Computed values

1. La₂Pt₃AuAl₄ [#115], V_Au×, 40-atom cell, from the pure elements: r2SCAN+SOC (remark: doubtful: it includes the strain energy of another functional's geometry) E_form 1.25 eV
2. BiIn₂Sb₃Te₉ [#1], V_Te× (site 7 of 9), 30-atom cell, from the pure elements: rVV10 E_form 1.22 eV
3. ScZrTiAl [P4/nmm], (100) surface, 8.3 Å film: DFT (r2SCAN) surface energy per unit area 1.62 J m⁻²
4. β-MoGe₂ [#139], Mn_Ge, 25% Mn: DFT-PBEsol lattice parameter along the a axis 3.263 Å, c 8.243 Å, mean distance between the dopant and its 10 nearest neighbours 2.693 Å, relative variation of the volume per atom -1.357 %
5. ScNbRuRh [#216], Nb_Rh×, 32-atom cell: DFT (LDA) density of states within about 0.4 eV of the Fermi energy 0.713 states/eV per atom
6. Mg₃IrAu₂ [#123], (1 1 0)-oriented surface, 6.6 Å film: hybrid DFT (HSE06) calculated VBM–CBM gap 0.00 eV
7. Nb₆Mo₅Al [#71], (0 0 1)-oriented surface, 13.6 Å film: DFT (r2SCAN) ⟨dNN⟩ 2.721 Å, distance between the top and bottom atomic planes of the slab 11.36 Å, min. internuclear distance 2.628 Å
8. Ta₆PtSn [#200], V_Pt×, 32-atom cell, from the pure elements: SevenNet-0 (machine-learned potential) E_form 4.17 eV
9. Ni6SbTe2 [I4mm], (100) surface, 3.8 Å film: BEEF-vdW density of states within about 0.2 eV of the Fermi energy 1.298 states/eV per atom
10. VZn₃Pt₅ [#44]: MS-B86bl (remark: doubtful: it includes the strain energy of another functional's geometry) ΔEf -0.42 eV/atom
11. AgCuO₂ [#14], (0 0 1)-oriented surface, 12.0 Å film: PBEsol+D3 (remark: doubtful: it includes the strain energy of another functional's geometry) surface energy per unit area 1.42 J m⁻²
12. PdNb2Te6 [C2/m]: r2SCAN+rVV10 ΔEf -0.47 eV/atom